(010) surface of fluorinated β-Ga2O3, 11.6 F atoms/nm², ligand transfer F* + SiCl4 → Cl* + SiFCl3, which hands Cl to a top Ga atom (originally bonded to 3 F and 2 O), surface unit cell of 1.37 nm² / RPBE//r2SCAN+rVV10 (remark: r2SCAN+rVV10 missed its lab check on barriers; the surface is metastable, as it has a lower form) / energy barrier from the adsorbed state: 0.40 eV / ΔETS (relative to the separated reactants): 1.08 eV / activation energy of the reverse reaction, measured from the adsorbed products: 0.57 eV
Si0.5Ge0.5(100)-(2×1) with its dimer atoms each bearing one F, etch step (*Si)SiF3 + *Ge-F → *Si + *Ge + SiF4(g) (SiF4 leaving, with a neighbour's F; once the site has reacted with 2 F2), starting bonds around one Si of the site, in Å: r(Si–F) = 1.56, 1.59 and 1.60, r(Si–Si) = 2.34, lateral cell area 1.22 nm² / HSE06-D3(BJ)//r2SCAN+rVV10 with a ωB97M-V cluster correction (remark: r2SCAN+rVV10 missed its lab check on barriers; one random arrangement of the alloy) / reaction barrier: 0.78 eV / reverse reaction barrier with an intermediate as the initial state: 0.90 eV
bare Mo(110), reaction FC6H4NH2 → C6H5FN* + H* (by N-H scission), 1.12 nm² cell / r2SCAN+rVV10 (remark: this method missed its lab check on barriers) / reaction barrier from the adsorbed state: 0.90 eV / saddle-point energy relative to the isolated reactants: -2.38 eV
α-cristobalite SiO2(101) with a single-silanol density of 4.9 nm⁻², reaction O-H* + GeMe4 → O-GeMe3* + CH4 (first ligand exchange), 1.63 nm² surface cell / HSE06-D3(BJ)//r2SCAN+rVV10 with a CCSD(T) cluster correction (remark: r2SCAN+rVV10 missed its lab check on barriers) / reaction barrier with respect to the adsorbed initial state: 1.87 eV / ΔETS (vs. separated reactants): 1.36 eV / reverse barrier height measured from the adsorbed product state: 2.74 eV / overall activation energy (maximum energy increase from any state to any later state, including desorption): 1.87 eV